DFT results

* fluorinated α-Al2O3 (0001) surface with an F coverage of 15.3 nm⁻², reaction Al* + 3 F* + 3 HCOOH(g) → Al vacancy + Al(HCOO)3(g) + 3 HF(g) at a top Al atom (originally bonded to 3 O and 3 F), 1.37 nm² cell: HSE06-D3(BJ)//r2SCAN+rVV10 (remark: r2SCAN+rVV10 missed its lab check on which materials etch) ΔE_rxn per atom removed (overall reaction) 4.45 eV
* alpha-AlF3 (01-12), 5-fold coordinated site, reaction Al* + 3 F* + 3 SiCl4(g) → Al vacancy + AlCl3(g) + 3 SiFCl3(g) at a top Al atom (originally bonded to 5 F), 1.92 nm² cell: RPBE//r2SCAN+rVV10 (remark: r2SCAN+rVV10 missed its lab check on which materials etch) ΔE_rxn per atom removed (overall reaction) 2.47 eV